DFT results

[HSE06@PBE] MgZnSSe in P3m1: calculated minimum vertical band gap = 2.726 eV